Computed values

| Compound | Symmetry | Case | Method | Result | lab value |
|---|---|---|---|---|---|
| GdBiFe2O6 | P21/m | - | r2SCAN | density 8.14 g cm⁻³; energy above the lowest-energy combination of other phases 33 meV per atom; E_coh 5.37 eV atom⁻¹ | - |
| rutile CrO2 | #136 | - | r2SCAN | density 4.93 g cm⁻³; total density of states (TDOS) at EF 0.14 per eV per atom | density = 4.89 g/cm³ (rutile, X-ray density) |
| NiBe2 | R3m | - | r2SCAN | density 4.84 g cm⁻³; E_coh 4.29 eV atom⁻¹; total density of states (TDOS) at EF 0.416 per eV per atom | - |
| Mo2V2O11 | #1 | - | r²SCAN+rVV10 | density 3.94 g cm⁻³; energy above the lowest-energy combination of other phases 35 meV per atom; E_coh 5.80 eV atom⁻¹ | - |
| TaHoC2 | #166 | - | r2SCAN | density 11.84 g cm⁻³; energy above the lowest-energy combination of other phases -60 meV per atom; total density of states (TDOS) at EF 0.14 per eV per atom | - |
| Ca2N | #166 | - | r2SCAN | density 2.18 g cm⁻³; E_coh 3.89 eV atom⁻¹; total density of states (TDOS) at EF 0.262 per eV per atom | - |
| Ba3SiTe5 | #62 | - | r²SCAN+rVV10 | density 5.37 g cm⁻³; energy above the lowest-energy combination of other phases 7 meV per atom; E_coh 4.13 eV atom⁻¹ | - |
| Sc2Au3Al5 | Cmc21 | - | r2SCAN | density 7.64 g cm⁻³; energy above the lowest-energy combination of other phases -4 meV per atom; E_coh 4.29 eV atom⁻¹; total density of states (TDOS) at EF 0.28 per eV per atom | - |
| GaSiAsSe | #12 | - | vdW-DF3-opt2 | density 4.40 g cm⁻³; energy above the lowest-energy combination of other phases 14 meV per atom | - |
| Nd2PdPtO5 | Pm | - | r2SCAN | density 9.12 g cm⁻³; energy above the lowest-energy combination of other phases -10 meV per atom | - |
| TiBa2O4 | #62 | - | r2SCAN | density 4.54 g cm⁻³; energy above the lowest-energy combination of other phases 38 meV per atom; E_coh 6.12 eV atom⁻¹ | TiBa2O4 (P21/c): density = 5.3 g/cm³ (pycnometric) |
| Ti4B2C2O | #194 | - | r2SCAN | density 4.89 g cm⁻³; energy above the lowest-energy combination of other phases 12 meV per atom; E_coh 6.92 eV atom⁻¹; total density of states (TDOS) at EF 0.19 per eV per atom | - |
| ordered In0.8Ga0.2N | #82 | - | r2SCAN | density 6.78 g cm⁻³; energy above the lowest-energy combination of other phases 28 meV per atom; E_coh 3.81 eV atom⁻¹ | - |
| ordered Mg2.5Hg0.5Ga | #140 | - | r2SCAN | density 4.68 g cm⁻³; E_coh 1.96 eV atom⁻¹; total density of states (TDOS) at EF 0.361 per eV per atom | - |
| Bi2BaO4 | #2 | - | r²SCAN+rVV10 | density 7.91 g cm⁻³; energy above the lowest-energy combination of other phases 58 meV per atom; E_coh 4.49 eV atom⁻¹ | - |
| MnO2 | #60 | - | r²SCAN+U | density 5.28 g cm⁻³; energy above the lowest-energy combination of other phases 18 meV per atom | MnO2 (phase not stated): density = 5.03 g/cm³ (synthetic) |
| Ag3PSe4 | #8 | treated as non-magnetic | r²SCAN+rVV10 | density 5.83 g cm⁻³; E_coh 3.11 eV atom⁻¹ | - |
| Sn7Hf3Pb10O30 | #146 | - | r²SCAN+rVV10 | density 9.56 g cm⁻³; energy above the lowest-energy combination of other phases 25 meV per atom; E_coh 5.23 eV atom⁻¹ | - |
| AlAgRb2Sb2 | #72 | - | r²SCAN+rVV10 | density 4.44 g cm⁻³; E_coh 2.78 eV atom⁻¹ | - |
| CoTh2B10 | #55 | - | r2SCAN | density 7.98 g cm⁻³; energy above the lowest-energy combination of other phases -72 meV per atom; E_coh 6.66 eV atom⁻¹; total density of states (TDOS) at EF 0.20 per eV per atom | - |
| RhVO4 | I41md | - | r2SCAN | density 5.96 g cm⁻³; energy above the lowest-energy combination of other phases 22 meV per atom; E_coh 5.40 eV atom⁻¹ | - |
| LaSbSiO6 | #11 | - | r2SCAN | density 5.28 g cm⁻³; energy above the lowest-energy combination of other phases 159 meV per atom; E_coh 5.70 eV atom⁻¹ | - |
| ordered Hf0.5Ti0.5O2 | #65 | - | r²SCAN+U | density 6.99 g cm⁻³; energy above the lowest-energy combination of other phases 55 meV per atom | Hf0.5Ti0.5O2 (Pbcn): density = 7.21 g/cm³ |
| AuCo4Cu3O8 | #187 | - | r²SCAN+U | density 7.69 g cm⁻³; energy above the lowest-energy combination of other phases 32 meV per atom | - |
| CoFe6V2 | #139 | - | r2SCAN | density 7.64 g cm⁻³; energy above the lowest-energy combination of other phases 14 meV per atom; E_coh 4.80 eV atom⁻¹; total density of states (TDOS) at EF 0.39 per eV per atom | - |
| InCo2P | #59 | - | r2SCAN | density 7.91 g cm⁻³; energy above the lowest-energy combination of other phases 33 meV per atom; E_coh 4.12 eV atom⁻¹; total density of states (TDOS) at EF 0.40 per eV per atom | - |
| CdAg2GeTe2Se2 | #5 | - | r²SCAN+rVV10 | density 5.91 g cm⁻³; energy above the lowest-energy combination of other phases 33 meV per atom; E_coh 3.00 eV atom⁻¹ | - |
| Ba2Sc2SnS6 | P-1 | - | r2SCAN | density 3.95 g cm⁻³; energy above the lowest-energy combination of other phases 60 meV per atom; E_coh 4.97 eV atom⁻¹ | - |
| Ca3Rh | C2/m | - | vdW-DF-cx | density 2.85 g cm⁻³; total density of states (TDOS) at EF 0.64 per eV per atom | - |
| AlScO3 | #186 | - | r2SCAN | density 3.85 g cm⁻³; energy above the lowest-energy combination of other phases 38 meV per atom; E_coh 6.77 eV atom⁻¹ | AlScO3 (perovskite, Pnma): density = 4.28 g/cm³ |
| SnYNaTe3 | #12 | - | r²SCAN+rVV10 | density 5.40 g cm⁻³; energy above the lowest-energy combination of other phases 16 meV per atom; E_coh 3.87 eV atom⁻¹ | - |
| Al2Hg2Sb2TeSe | #35 | - | r2SCAN | density 6.08 g cm⁻³; energy above the lowest-energy combination of other phases 119 meV per atom; E_coh 2.50 eV atom⁻¹ | - |